Relaxed structures from a DFT study of Mg on Si's site at the perfect screw dislocation in Si (Fd-3m)

They can include metastable forms and reference structures, such as a clean host or a free molecule. Learned potentials proposed many of the starting structures, and made any amorphous part.

The defect in the dipole's cell (MgSi575, charge +1, net moment 1 μB), relaxed in r2SCAN:
576
Lattice="20.3435 -18.8596 1.9249 19.8426 18.8596 -1.9245 0 0 15.3992" pbc="T T T"
Si 28.894 9.826 -0.971
Si 26.659 9.089 -0.754
Si 13.284 8.968 -0.68
Si 24.434 5.97 -0.574
Si 13.279 6.612 -0.618
Si 15.504 9.774 -0.551
Si 24.412 13.008 -0.583
Si 17.764 5.878 -0.461
Si 19.983 6.683 -0.457
Si 19.974 9.039 -0.499
Si 22.197 9.84 -0.546
Si 15.502 12.132 -0.518
Si 22.19 12.2 -0.491
Si 17.722 12.932 -0.448
Si 17.792 3.524 -0.318
Si 17.701 15.288 -0.318
Si 19.913 16.101 -0.298
Si 19.852 18.454 -0.051
Si 15.734 0.367 -0.019
Si 22.32 0.421 -0.036
Si 39.063 0.386 0.004
Si 13.57 -0.449 0.056
Si 5.596 0.441 0.081
Si 28.824 0.579 0.08
Si 24.648 -3.487 0.425
Si 13.503 -2.807 0.366
Si 5.486 2.786 0.361
Si 34.534 3.48 0.368
Si 32.316 2.663 0.476
Si 11.318 -3.697 0.645
Si 26.852 -2.638 0.589
Si 7.717 3.511 0.615
Si 11.307 -6.015 0.715
Si 7.709 5.887 0.715
Si 30.032 6.694 0.822
Si 29.124 -6.627 0.891
Si 30.029 9.047 0.905
Si 29.13 -9.007 0.954
Si 9.055 -6.678 1.035
Si 9.922 9.024 0.989
Si 27.781 6.035 1.132
Si 9.923 6.657 1.063
Si 31.353 -5.892 1.197
Si 27.78 3.725 1.175
Si 12.159 9.766 1.2
Si 25.547 9.848 1.225
Si 31.34 -3.519 1.282
Si 25.545 12.213 1.292
Si 6.763 -2.664 1.376
Si 12.204 2.681 1.357
Si 25.568 2.905 1.439
Si 14.409 5.846 1.351
Si 16.632 6.647 1.44
Si 23.328 6.699 1.39
Si 16.625 9.003 1.39
Si 23.322 9.059 1.364
Si 18.847 9.805 1.427
Si 14.377 12.916 1.395
Si 4.545 -3.488 1.495
Si 33.573 -2.796 1.533
Si 14.425 3.488 1.498
Si 21.106 5.904 1.474
Si 18.838 12.161 1.471
Si 21.057 12.965 1.458
Si 10.285 -0.548 1.607
Si 18.918 2.737 1.64
Si 21.129 3.549 1.608
Si 21.029 15.319 1.6
Si 25.558 0.612 1.734
Si 33.468 -0.45 1.79
Si 23.429 -0.345 1.949
Si 2.198 0.415 1.903
Si 12.403 0.357 1.89
Si 18.991 0.387 1.914
Si 35.696 0.362 1.899
Si 16.783 -0.429 1.963
Si 6.676 -0.338 2.028
Si 19.159 -16.121 2.174
Si 21.37 -15.305 2.2
Si 21.302 -3.52 2.237
Si 16.832 -2.78 2.196
Si 35.654 2.706 2.249
Si 21.348 -12.95 2.335
Si 19.093 -6.69 2.349
Si 14.619 -3.583 2.296
Si 23.525 -2.699 2.298
Si 4.361 3.575 2.288
Si 14.665 -13.016 2.449
Si 16.888 -12.213 2.367
Si 23.566 -12.145 2.416
Si 16.878 -9.853 2.423
Si 19.1 -9.049 2.387
Si 14.633 -5.937 2.423
Si 21.313 -5.881 2.367
Si 23.563 -9.786 2.454
Si 25.78 -6.613 2.544
Si 10.153 -2.772 2.513
Si 29.046 0.657 2.481
Si 31.188 3.525 2.514
Si 12.421 -9.078 2.614
Si 25.783 -8.976 2.6
Si 12.418 -6.732 2.627
Si 27.988 -3.379 2.697
Si 8.813 2.87 2.66
Si 31.172 5.878 2.673
Si 27.993 -5.798 2.766
Si 8.71 0.563 2.934
Si 28.894 9.829 2.888
Si 7.934 -5.866 3.029
Si 28.947 2.894 3
Si 32.504 -6.742 3.117
Si 11.058 5.853 3.053
Si 26.669 6.708 3.128
Si 26.665 9.068 3.128
Si 7.945 -3.497 3.152
Si 30.243 -2.764 3.235
Si 11.06 3.486 3.19
Si 13.283 6.637 3.235
Si 13.276 8.999 3.172
Si 24.449 5.917 3.315
Si 19.971 9.032 3.349
Si 15.503 9.783 3.299
Si 22.193 9.832 3.302
Si 15.496 12.139 3.33
Si 24.409 12.996 3.256
Si 34.71 -3.587 3.445
Si 24.466 3.551 3.428
Si 17.756 5.87 3.387
Si 19.977 6.675 3.39
Si 22.188 12.191 3.356
Si 17.716 12.94 3.403
Si 36.923 -2.784 3.546
Si 3.395 -2.72 3.477
Si 15.564 2.699 3.479
Si 17.78 3.513 3.526
Si 17.693 15.297 3.534
Si 22.247 2.766 3.554
Si 19.905 16.106 3.558
Mg 26.991 -0.398 3.67
Si 3.243 -0.379 3.818
Si 36.872 -0.431 3.773
Si 15.605 0.357 3.836
Si 22.302 0.418 3.834
Si 32.493 0.368 3.836
Si 39.081 0.382 3.828
Si 19.834 18.456 3.822
Si 13.379 -0.457 3.937
Si 20.11 -0.404 3.864
Si 5.407 0.436 3.899
Si 22.495 -16.094 4.099
Si 18.03 -15.346 4.131
Si 17.95 -3.567 4.136
Si 20.161 -2.754 4.124
Si 30.355 -0.533 4.067
Si 13.488 -2.801 4.214
Si 5.473 2.795 4.213
Si 34.517 3.489 4.234
Si 18.004 -12.99 4.272
Si 24.687 -12.93 4.343
Si 20.224 -12.185 4.269
Si 20.212 -9.829 4.315
Si 15.755 -6.72 4.335
Si 22.416 -6.675 4.322
Si 17.972 -5.921 4.266
Si 24.613 -3.525 4.307
Si 13.556 -12.223 4.42
Si 15.762 -9.075 4.364
Si 22.433 -9.032 4.366
Si 24.637 -5.888 4.439
Si 32.291 2.689 4.364
Si 26.909 -12.148 4.519
Si 13.545 -9.874 4.493
Si 26.908 -9.791 4.538
Si 11.256 -3.525 4.46
Si 7.657 3.686 4.5
Si 11.264 -5.899 4.553
Si 7.669 6.005 4.58
Si 29.14 -6.669 4.727
Si 26.825 -2.833 4.658
Si 30.018 6.639 4.666
Si 29.135 -9.035 4.784
Si 9.928 9.029 4.84
Si 30.014 9.006 4.751
Si 9.049 -6.667 4.896
Si 9.921 6.669 4.906
Si 31.397 -6.015 5.03
Si 27.803 5.842 4.994
Si 31.414 -3.696 5.095
Si 27.827 3.446 5.07
Si 12.159 9.777 5.075
Si 25.533 9.866 5.071
Si 25.531 12.222 5.144
Si 6.772 -2.696 5.196
Si 12.213 2.651 5.234
Si 14.407 5.834 5.198
Si 23.318 6.695 5.237
Si 16.625 9.001 5.237
Si 23.316 9.058 5.212
Si 4.551 -3.505 5.333
Si 25.618 2.637 5.297
Si 21.097 5.903 5.323
Si 16.63 6.642 5.289
Si 18.848 9.804 5.274
Si 18.842 12.162 5.316
Si 14.382 12.916 5.253
Si 21.063 12.968 5.304
Si 33.598 -2.808 5.376
Si 14.432 3.471 5.35
Si 21.04 15.326 5.444
Si 8.69 0.533 5.455
Si 18.905 2.735 5.484
Si 21.117 3.547 5.455
Si 6.572 -0.372 5.732
Si 33.655 -0.449 5.673
Si 18.969 0.383 5.736
Si 16.778 -0.435 5.763
Si 23.381 -0.425 5.801
Si 25.593 0.256 5.819
Si 2.197 0.413 5.801
Si 35.824 0.364 5.754
Si 12.299 0.326 5.882
Si 19.164 -16.127 6.017
Si 21.375 -15.318 6.046
Si 16.821 -2.786 6.037
Si 14.609 -3.594 6.141
Si 21.251 -3.558 6.093
Si 35.673 2.703 6.091
Si 4.357 3.57 6.144
Si 21.349 -12.963 6.183
Si 16.882 -12.215 6.222
Si 19.091 -9.06 6.241
Si 19.074 -6.706 6.205
Si 21.291 -5.91 6.225
Si 23.457 -2.764 6.17
Si 14.66 -13.014 6.313
Si 23.568 -12.164 6.267
Si 16.871 -9.859 6.277
Si 23.556 -9.809 6.305
Si 14.626 -5.949 6.264
Si 12.404 -9.093 6.438
Si 25.784 -9.037 6.448
Si 12.403 -6.735 6.43
Si 25.774 -6.678 6.399
Si 8.822 2.756 6.368
Si 31.123 3.479 6.413
Si 10.162 -2.882 6.505
Si 31.134 5.848 6.536
Si 28.013 -5.956 6.63
Si 28.035 -3.611 6.556
Si 30.337 -0.578 6.638
Si 28.888 9.807 6.729
Si 10.266 -0.577 6.785
Si 7.916 -5.863 6.887
Si 30.269 -2.888 6.941
Si 11.041 5.849 6.897
Si 26.66 6.697 6.921
Si 26.657 9.054 6.943
Si 32.503 -6.729 7.012
Si 7.914 -3.497 7.031
Si 28.915 2.74 7.044
Si 11.029 3.48 7.012
Si 13.283 8.966 7.017
Si 24.456 5.868 7.121
Si 13.278 6.611 7.08
Si 15.502 9.774 7.148
Si 24.411 13.008 7.114
Si 24.473 3.481 7.241
Si 17.761 5.877 7.238
Si 19.98 6.68 7.241
Si 19.972 9.038 7.2
Si 22.195 9.838 7.15
Si 15.502 12.132 7.181
Si 22.189 12.199 7.207
Si 34.711 -3.59 7.3
Si 3.414 -2.721 7.319
Si 15.578 2.706 7.337
Si 17.721 12.933 7.251
Si 36.921 -2.783 7.406
Si 22.24 2.74 7.385
Si 17.788 3.522 7.38
Si 17.702 15.289 7.382
Si 19.913 16.104 7.402
Si 32.383 0.322 7.54
Si 19.852 18.456 7.646
Si 3.372 -0.377 7.676
Si 20.047 -0.418 7.707
Si 36.876 -0.433 7.667
Si 15.732 0.365 7.677
Si 22.242 0.391 7.681
Si 39.065 0.386 7.699
Si 13.567 -0.45 7.754
Si 26.665 -0.429 7.797
Si 5.596 0.44 7.781
Si 22.488 -16.094 7.96
Si 18.041 -15.34 7.975
Si 17.923 -3.573 7.989
Si 20.13 -2.766 7.979
Si 28.774 0.525 7.98
Si 18.011 -12.987 8.12
Si 20.229 -12.184 8.116
Si 17.953 -5.928 8.119
Si 24.633 -3.527 8.141
Si 13.499 -2.81 8.065
Si 5.486 2.784 8.062
Si 34.527 3.47 8.074
Si 24.687 -12.935 8.204
Si 20.216 -9.829 8.164
Si 15.746 -9.085 8.216
Si 22.437 -9.03 8.215
Si 15.735 -6.729 8.189
Si 22.424 -6.675 8.172
Si 32.308 2.647 8.188
Si 13.523 -12.232 8.276
Si 13.519 -9.868 8.343
Si 24.647 -5.883 8.279
Si 11.315 -3.703 8.344
Si 26.862 -2.743 8.343
Si 7.718 3.506 8.316
Si 26.903 -12.139 8.42
Si 26.907 -9.79 8.422
Si 11.303 -6.023 8.415
Si 7.71 5.88 8.418
Si 30.015 6.669 8.526
Si 29.156 -6.714 8.604
Si 30.02 9.028 8.607
Si 29.148 -9.068 8.656
Si 9.051 -6.691 8.735
Si 9.929 9.003 8.704
Si 27.765 5.997 8.842
Si 9.926 6.643 8.77
Si 31.365 -5.911 8.895
Si 27.751 3.676 8.906
Si 12.162 9.758 8.902
Si 25.547 9.841 8.914
Si 31.366 -3.536 8.98
Si 23.325 9.041 9.044
Si 25.544 12.208 8.986
Si 6.762 -2.664 9.075
Si 12.202 2.683 9.059
Si 14.407 5.846 9.051
Si 16.63 6.647 9.139
Si 23.333 6.671 9.065
Si 16.623 9.004 9.09
Si 18.845 9.805 9.126
Si 14.381 12.913 9.096
Si 4.544 -3.488 9.194
Si 33.592 -2.803 9.229
Si 25.573 2.772 9.203
Si 14.424 3.488 9.197
Si 21.107 5.893 9.166
Si 18.836 12.161 9.171
Si 21.054 12.968 9.154
Si 10.286 -0.548 9.306
Si 18.914 2.731 9.335
Si 21.129 3.536 9.304
Si 21.027 15.322 9.299
Si 33.485 -0.456 9.483
Si 23.328 -0.398 9.644
Si 2.199 0.416 9.602
Si 12.404 0.358 9.59
Si 18.968 0.383 9.624
Si 25.489 0.423 9.592
Si 35.708 0.361 9.592
Si 16.767 -0.433 9.666
Si 6.676 -0.339 9.729
Si 19.159 -16.122 9.872
Si 21.369 -15.307 9.899
Si 21.266 -3.548 9.933
Si 16.82 -2.786 9.901
Si 35.662 2.705 9.948
Si 21.346 -12.953 10.035
Si 14.61 -3.589 9.998
Si 23.478 -2.738 9.996
Si 4.361 3.574 9.988
Si 16.88 -12.222 10.068
Si 23.564 -12.153 10.117
Si 16.87 -9.864 10.124
Si 19.091 -9.061 10.089
Si 19.079 -6.705 10.05
Si 14.625 -5.944 10.124
Si 21.297 -5.901 10.07
Si 14.657 -13.026 10.152
Si 23.561 -9.796 10.156
Si 25.787 -6.639 10.247
Si 10.153 -2.773 10.212
Si 31.161 3.486 10.228
Si 12.411 -9.091 10.316
Si 25.781 -8.993 10.3
Si 12.411 -6.742 10.328
Si 28.046 -3.522 10.357
Si 8.813 2.868 10.363
Si 31.155 5.851 10.375
Si 28.026 -5.886 10.452
Si 28.811 0.558 10.498
Si 8.71 0.562 10.636
Si 28.893 9.833 10.585
Si 7.933 -5.869 10.725
Si 28.914 2.869 10.743
Si 32.512 -6.751 10.819
Si 7.945 -3.5 10.85
Si 11.057 5.853 10.764
Si 26.66 6.726 10.821
Si 26.662 9.08 10.822
Si 30.264 -2.789 10.923
Si 11.06 3.485 10.896
Si 13.283 6.636 10.938
Si 13.276 8.998 10.877
Si 24.441 5.931 11.001
Si 19.972 9.029 11.044
Si 15.503 9.782 11.002
Si 22.193 9.831 10.984
Si 15.495 12.139 11.035
Si 22.188 12.19 11.045
Si 24.409 12.996 10.95
Si 34.715 -3.591 11.148
Si 24.452 3.576 11.12
Si 17.757 5.869 11.084
Si 19.979 6.671 11.085
Si 17.715 12.941 11.105
Si 36.927 -2.785 11.247
Si 3.394 -2.719 11.177
Si 15.564 2.699 11.179
Si 17.781 3.513 11.225
Si 17.691 15.297 11.238
Si 22.245 2.763 11.253
Si 19.904 16.106 11.259
Si 26.786 -0.346 11.426
Si 3.241 -0.378 11.518
Si 36.88 -0.431 11.469
Si 15.603 0.359 11.544
Si 22.279 0.415 11.55
Si 32.523 0.363 11.525
Si 39.086 0.385 11.526
Si 19.832 18.457 11.524
Si 13.378 -0.456 11.64
Si 20.093 -0.405 11.571
Si 5.406 0.437 11.599
Si 22.495 -16.094 11.799
Si 18.035 -15.344 11.83
Si 17.945 -3.57 11.839
Si 20.155 -2.756 11.827
Si 30.414 -0.561 11.782
Si 13.487 -2.8 11.917
Si 5.473 2.796 11.914
Si 34.531 3.493 11.932
Si 18.008 -12.987 11.972
Si 24.687 -12.932 12.044
Si 20.228 -12.18 11.969
Si 20.219 -9.822 12.015
Si 15.751 -6.725 12.036
Si 22.435 -6.659 12.018
Si 17.968 -5.924 11.968
Si 24.638 -3.49 11.978
Si 13.542 -12.239 12.122
Si 15.756 -9.082 12.064
Si 22.441 -9.018 12.064
Si 24.658 -5.853 12.124
Si 26.856 -2.662 12.117
Si 32.312 2.687 12.058
Si 26.909 -12.151 12.22
Si 13.538 -9.886 12.194
Si 26.909 -9.796 12.241
Si 11.256 -3.523 12.16
Si 7.657 3.686 12.202
Si 11.264 -5.898 12.252
Si 7.669 6.006 12.283
Si 29.147 -6.687 12.438
Si 30.025 6.665 12.364
Si 30.022 9.026 12.449
Si 29.137 -9.045 12.495
Si 9.049 -6.665 12.594
Si 9.917 6.678 12.616
Si 9.922 9.042 12.554
Si 31.402 -6.025 12.73
Si 27.805 5.911 12.696
Si 31.417 -3.707 12.799
Si 27.806 3.545 12.764
Si 12.157 9.779 12.78
Si 25.531 9.879 12.767
Si 25.531 12.23 12.842
Si 6.772 -2.696 12.894
Si 12.215 2.651 12.936
Si 14.41 5.834 12.899
Si 23.307 6.73 12.919
Si 16.628 9 12.938
Si 23.31 9.081 12.9
Si 4.551 -3.505 13.03
Si 25.585 2.798 13.041
Si 21.098 5.908 13.021
Si 16.633 6.641 12.989
Si 18.851 9.803 12.973
Si 18.843 12.161 13.016
Si 14.377 12.917 12.958
Si 21.066 12.963 13.001
Si 33.599 -2.809 13.077
Si 14.434 3.472 13.052
Si 21.041 15.322 13.143
Si 8.69 0.533 13.157
Si 18.908 2.738 13.184
Si 21.119 3.551 13.156
Si 25.687 0.455 13.338
Si 6.571 -0.372 13.432
Si 33.677 -0.447 13.368
Si 18.975 0.388 13.448
Si 16.783 -0.432 13.471
Si 23.467 -0.367 13.471
Si 2.196 0.414 13.502
Si 35.84 0.365 13.453
Si 12.3 0.327 13.586
Si 19.169 -16.124 13.717
Si 21.379 -15.313 13.746
Si 16.827 -2.781 13.741
Si 14.615 -3.589 13.842
Si 21.289 -3.526 13.784
Si 23.503 -2.708 13.841
Si 35.683 2.706 13.79
Si 4.358 3.575 13.844
Si 21.354 -12.957 13.883
Si 16.888 -12.208 13.92
Si 19.1 -9.047 13.94
Si 19.092 -6.691 13.902
Si 21.311 -5.883 13.919
Si 14.667 -13.009 14.011
Si 23.572 -12.153 13.966
Si 16.879 -9.85 13.975
Si 23.564 -9.796 14.003
Si 14.631 -5.943 13.964
Si 12.41 -9.082 14.136
Si 25.79 -9.012 14.142
Si 12.408 -6.726 14.129
Si 25.785 -6.649 14.086
Si 8.822 2.756 14.068
Si 31.149 3.509 14.091
Si 28.005 -3.484 14.166
Si 10.162 -2.879 14.205
Si 31.15 5.873 14.229
Si 28.004 -5.854 14.286
Si 30.406 -0.582 14.26
Si 10.265 -0.575 14.486
Si 7.917 -5.858 14.585
Si 30.259 -2.874 14.632
Si 11.041 5.849 14.598
Si 26.657 6.745 14.625
Si 32.498 -6.727 14.719
Si 7.915 -3.494 14.73
Si 28.934 2.815 14.684
Si 11.029 3.48 14.713
Si 24.437 3.633 14.927
Si 34.703 -3.588 15.006
Si 3.415 -2.723 15.018
Si 15.582 2.708 15.038
Si 36.915 -2.783 15.11
Si 22.248 2.773 15.096
Si 32.405 0.334 15.233
Si 3.371 -0.378 15.376
Si 20.102 -0.395 15.404
Si 36.873 -0.433 15.373
Si 26.688 -0.324 15.362
Si 22.489 -16.091 15.66
Si 18.048 -15.335 15.675
Si 17.951 -3.557 15.688
Si 20.166 -2.744 15.675
Si 18.018 -12.981 15.819
Si 20.235 -12.175 15.814
Si 17.969 -5.913 15.816
Si 24.689 -12.927 15.903
Si 20.224 -9.819 15.862
Si 15.757 -9.072 15.914
Si 22.445 -9.013 15.911
Si 15.749 -6.716 15.887
Si 22.439 -6.655 15.867
Si 13.537 -12.215 15.972
Si 13.53 -9.853 16.041
Si 24.66 -5.848 15.966
Si 26.903 -12.125 16.118
Si 26.905 -9.772 16.117
